gas-phase reaction RhF6 → RhF5 + F by a collision-limit estimate on ωB97M-V//PBE0-D3(BJ) with Lindemann falloff (remark: not checked against measurements) -> log₁₀ k_ub (s⁻¹), upper bound at T = 300 °C and p(N2) = 100 Pa 1.2